First-principles data

At the r2SCAN meta-GGA level, Ga2Pt4Ca3(0 1 0) (space group C2/m) (4.2 Å film) (remark: doubtful) shows a density of states within about 0.2 eV of the Fermi level of 0.435 states/eV per atom.
At the HSE06 hybrid DFT level, Ni substituting for Cu (site 2 of 3) in ScCu2InO4 (space group C2/m) (1 in 8) shows a computed widest gap near the Fermi level of 2.030 eV, a computed gap between filled and empty levels of 2.030 eV, a net spin moment of the cell of 1 μB and a largest spin moment on one atom of 1.012 μB.
At the DFT (PBEsol) level, Sn4Al4Au8SrBa3 (space group I4mm) shows an energy of formation of -0.64 eV per atom.
According to DFT-LDA, Al3Ag4(11-20) (space group R3m) (4.4 Å film) (remark: doubtful: it includes the strain energy of another functional's geometry) has a surface energy of 1.40 J/m².
At the r2SCAN meta-GGA level, Al4InCo5(1 1 0) (space group P4/mmm) (8.0 Å film) shows a surface energy of 2.17 J/m².
At the MS-PBEl level, the (11-20) surface of CsAcTe2 (space group R-3m) (9.7 Å film) (remark: doubtful: it includes the strain energy of another functional's geometry) shows a surface energy of 0.35 J/m².
At the DFT (PBEsol) level, the (100) surface of Sc4TiAs5 (space group I4/m) (8.4 Å film) shows a surface energy of 1.12 J/m².
According to rev-vdW-DF2, Ta substituting for Al in Ti2AlN (space group P63/mmc) (1 in 8) has a density of states within about 0.4 eV of the Fermi level of 0.533 states/eV per atom.
According to mTASK, Al3CuNi2(1 1 0) (space group P4/mmm) (8.2 Å film) (remark: doubtful: the run may have ended in a false, metastable or unconverged electronic or spin state) has a work function of 4.50 eV.
According to HSE06 hybrid DFT, the (100) surface of BaCa (space group P4/nmm) (7.0 Å film) has a work function of 2.55 eV.
According to SevenNet-l3i5 (machine-learned potential), LaGe3 (space group R-3m) has an elastic constant C44 of 15.35 GPa and a Poisson's ratio (Hill average) of 0.353.
According to HISS, a neutral interstitial N atom (N_i) in AgY2Ge2 (space group P4/mbm) (30-atom cell) has a density of states within about 0.4 eV of the Fermi level of 0.281 states/eV per atom.